Calculated properties

When gaseous ZnMe(SiCl3) (name: methyl(trichlorosilyl)zinc) is calculated with binary-encounter-Bethe (BEB) theory on Hartree-Fock orbitals with an ωB97M-V threshold (remark: this method missed its lab check), the peak electron-impact total ionization cross section (TICS) is 17.4 Å².

We ran r²SCAN+rVV10//rev-vdW-DF2 on Mo(CO)6 on O/Mo(321) at an O precoverage of 10.8 atoms/nm² (1.67 nm² surface supercell) (remark: the same calculation in rev-vdW-DF2 missed its lab check on clean surfaces; an adsorbed state may be short-lived) and found that its adsorption energy (negative values indicate binding) is -0.65 eV.

We ran DFT-PBEsol on polar orthorhombic (Pca21) ZrO2 with Sn on 6.25% of the cation sites ((111) film at 0% biaxial strain, one quasi-random Zr30Sn2O64 cell, uniform polarization reversal through the tetragonal structure) (remark: the same calculation in r2SCAN+rVV10 missed its lab check; real films switch at far lower fields) and found that its forward intrinsic coercive field (maximum-slope estimate from the switching path) is 10.2 MV/cm and its ideal coercive field from the steepest point of the switching energy profile, backward is 9.9 MV/cm.

When oxygen vacancy near the a-Al2O3/a-SiO2 interface (6.1 Å into the amorphous SiO2 from interface 1, total charge 0, reaction: among the atoms of Si-Si + a free H atom, a step that forms Si-H) is calculated with RPBE (remark: one path at one site in one model; may include a change elsewhere in the stack; the start is hardly a minimum; not checked against measurements), the ΔE_rxn is -3.12 eV.

We ran rev-vdW-DF2 on the band of the Ti-Cl stretch of Cl bonded to Ti (one mode per cell) at the reacting site after the step TiCl4 → TiCl3* + Cl* on Ru(0001)-(2×2)-O (hcp hollow, 1/4 ML) (1.0 nm² supercell) (remark: not checked against measurements; the product may have lower forms) and found that its infrared intensity per cell for polarization perpendicular to the surface is 36 km/mol.

We ran DD-PBE0 on HSE06 geometries on chromium at a substitutional site in cubic diamond (carbon) (charge -1, spin 1/2, about D2d symmetry, nucleus: Cr with 12 C at 1.78 to 2.57 Å, part of the defect and with the most spin) (remark: not checked against measurements) and found that its CQ(⁵³Cr) is -24.2 MHz.

When the gas-phase dissociative electron attachment e⁻ + TiCl2(NEtMe) → TiCl2 + NEtMe⁻ is calculated with CCSD(T)//ωB97X-D3(BJ) (remark: not checked against measurements), the Eth (thermochemical, 0 K) is 3.07 eV.

When In_Si defect near the interface between amorphous SiO2 and the amorphous InGaZnO4 beneath it (at a depth of 1.4 Å in amorphous SiO2 from interface 1, 4-fold coordinated by O) is calculated with DFT-r2SCAN (remark: one site in one model; shallow levels aren't counted), the q for E_VBM ≤ EF ≤ E_CBM in a-InGaZnO4 is -1 e.

When gaseous CHFBr2 (name: dibromofluoromethane) is calculated with binary-encounter-Bethe (BEB) theory on Hartree-Fock orbitals with an ωB97M-V threshold (remark: this method missed its lab check), the peak electron-impact total ionization cross section (TICS) is 10.2 Å².

When silicon on the carbon site paired with vanadium substituting for silicon in 4H-silicon carbide (4H polytype, charge +2, spin 1/2, on the hexagonal site of C and the hexagonal site of Si, about Cs symmetry, nucleus: Si with 4 C at 1.82 to 1.95 Å and 1 V at 2.42 Å, 2.42 Å from the atom with the most spin, mean of 2 alike) is calculated with r²SCAN on HSE06 geometries, the net unpaired spin inside the atomic Voronoi polyhedron is 0.010 electrons.

When iron substituting for zinc in MgZnO2 (Pmc21, #26) (chemically ordered alloy) is calculated with DD-RSH-CAM (remark: less sure for a partly filled d or f shell; the host's gap may be too wide; this method missed its lab check), the ε(+3/+1) − Ev is 1.00 eV, the Ec − ε(+3/+1) is 4.73 eV, the ε(+1/0) − Ev is 4.62 eV and the Ec − ε(+1/0) is 1.11 eV.

We ran DFT-r2SCAN on a single Cl atom inserted into amorphous Ta75Si25 (in one cell, at the highest saddle of the easiest endless path, with nearby atoms Ta 2.31, Si 2.52, Ta 2.54, Ta 2.68, Ta 2.71 Å away) (remark: a learned potential made the glass) and found that its Bader charge QB of chlorine is -0.93 e, its approximate partial atomic volume of chlorine is 20.7 Å³ and its max. host atom displacement (Ta moves most) is 1.72 Å.

When the recoil ejection of SiCl from the surface of Si(100)-2×1 fully covered by Cl-Si-Si-Cl dimers (kick 50° from the outward normal at a random open azimuth to the group SiCl as a whole, which has 3 Si-Si bonds to the surface and whose Si lies 1.94 Å below the highest atom, 1.18 nm² cell at 0 K, one trajectory after a recoil of 8.587 eV, the departing fragment being the kicked atoms with any ligands that hung on them, less any that have broken away) is calculated with r²SCAN molecular dynamics (remark: may be off, as the trajectory didn't conserve energy well), the force opposing the fragment's departure at 589.18 fs is 0.75 eV/Å.

When an O atom (bonded to 1 In and 2 Zn; 3.27 Å from the defect) at an O vacancy holding one H (charge +1; as H on metal; the missing O was bonded to 4 Zn; nearest metals Zn at 1.9 Å, Zn at 2.0 Å, Zn at 2.1 Å, Zn at 2.7 Å and Zn at 3.4 Å) in a-InZnO (In:Zn = 1:3) is calculated with HSE06 on r²SCAN geometries (remark: such values missed their lab check; a learned potential made the glass), the ¹⁷O quadrupole coupling C_Q (eQV_zz/h) is 3.81 MHz.

We ran DFT-r2SCAN on N on O's site near the interface of amorphous Al2O3 on amorphous InGaZnO4 (5.2 Å into the amorphous Al2O3 from interface 2, at a site bonded to 3 Al) (remark: one site in one model; one charge is only metastable; a nearby site is lower; a lower state of another sort isn't counted; includes a wider rearrangement of the stack; not converged with the cell's size; an unsure charge correction; the same calculation in HSE06 missed its lab check) and found that its ε(+4/+3) − E_VBM, a-InGaZnO4 is 2.12 eV.

When an O atom (bonded to 1 Ga and 3 Zn; 3.87 Å from the defect) at an O vacancy (charge 0; the missing O was bonded to 1 Ga and 3 Zn; nearest metals Ga at 1.4 Å, Zn at 1.6 Å, Zn at 2.2 Å, Zn at 2.3 Å and Zn at 3.2 Å) in a-GaZnO (Ga:Zn = 1:2) is calculated with HSE06 on r²SCAN geometries (remark: such values missed their lab check; a learned potential made the glass), the ¹⁷O quadrupole coupling C_Q (eQV_zz/h) is 3.14 MHz.

We ran HISS on an O vacancy near the interface of SiO2 on strain-relaxed Si0.25Ge0.75(001) (1.4 Å into the amorphous SiO2 from interface 1, total charge 0, reaction: Si-Si + H2 → Si-H + H-Si) (remark: one path at one site in one model; the products have a lower arrangement; not checked against measurements) and found that its reverse reaction barrier is 1.98 eV.

When the aqueous half-reaction [Cu(C9H6NO)(H2O)3]⁺ + e⁻ → [Cu(C9H6NO)(H2O)] + 2 H2O (ligand, in any protonation state: 8-hydroxyquinolinate) is calculated with PBE0-D3(BJ)/SMD//B3LYP-D4 with 12 explicit outer waters (remark: the method's mean absolute error on like measurements is 0.19 V), the standard reduction potential on the SHE scale is -0.01 V.

When a surface Rh atom (bonded to 9 Rh, and to C of the adsorbate; 0.1 Å above the adsorbate-free surface's top heavy atom; one of 2 alike) beside reacted Cr(CO)6 (split into C4CrO4 (on Rh) and 2 × CO (on Rh)) on bare Rh(111) surface (adsorption density 1.01 nm⁻²) is calculated with RPBE ΔSCF on r²SCAN+rVV10 geometries (remark: its lab check passed, but had no case like this; other products may be lower), the BE(Rh 3d5/2) relative to the Fermi edge with single-line experimental calibration is 306.84 eV and the Rh 3d5/2 core-level shift with respect to the substrate line is -0.38 eV.

When the reaction O-H* + SiH2Me2 → O-SiHMe2* + H2 (first ligand exchange) on α-cristobalite SiO2(101) slab with 4.9 single Si–OH groups per square nanometer of surface (1.63 nm² surface cell) is calculated with RPBE//r²SCAN+rVV10 (remark: not checked against measurements), the E(pre-reaction complex) − E(surface) − E(gas-phase reactant) is 0.19 eV, the reaction energy with reactants and products at infinite separation is -0.61 eV, the net energy change for adsorption plus surface reaction, starting from separated reactants and excluding product desorption is -0.58 eV and the ΔE for desorption of the volatile product is -0.04 eV.

We ran r²SCAN-D4/SMD//B3LYP-D4 on the SiH(GeH3)(OH)-H + CH3CO3H reaction in water (Si-H bond oxidation, SiGe cluster model) (stepwise oxidative pathway, 1 M etchant, 3 added explicit waters) (remark: this method missed its lab check) and found that its Gibbs free energy of the reactant complex relative to the separated reactants at 25 °C is 15.1 kJ mol⁻¹, its ΔG(INT1, adduct) at 25 °C relative to separated reactants is 52.6 kJ mol⁻¹, its G_rel of intermediate 2 (adduct, 25 °C, reference: reactants at infinite separation) is 31.4 kJ mol⁻¹, its Gibbs energy of the third transition state relative to the separated reactants (H-O forms, Si-H breaks, O-O breaks and 3 H transfers, 25 °C) is 55.7 kJ/mol and its product-complex free energy at 25 °C, referenced to the free reactants is -426.1 kJ mol⁻¹.

We ran r²SCAN-D4//ωB97X-D3(BJ) on the gas-phase oxidative addition Ir(EtCp)(CO) + SiH2Cl2 → Ir(SiH2Cl)(EtCp)Cl(CO) (remark: the same calculation in ωB97M-V missed its lab check on transition metals' reaction enthalpies; strong spin-orbit coupling is left out) and found that its H(products) − H(reactants) at 298 K is -214.2 kJ mol⁻¹.

We ran HISS on a regular Si-Si bond with added 2 F near the interface of SiO2 on relaxed Si0.5Ge0.5(001) (Si0.5Ge0.5 side of interface 2, d = 0.7 Å) (remark: one site in one model; one charge is only metastable; the same calculation in HSE06 missed its lab check) and found that its defect transition level (+2/0) above EV of Si0.5Ge0.5 is -0.69 eV.

When the etch reaction 1/2 Ga2O3(s) + 3 iPrOH(g) → Ga(OiPr)3(g) + 1.5 H2O(g) of periodic bulk crystal of Ga2O3 (C2/m) is calculated with rev-vdW-DF2//r²SCAN+rVV10 (remark: only r2SCAN+rVV10 has a lab check's verdict), the ΔE_overall per atom removed is 1.51 eV.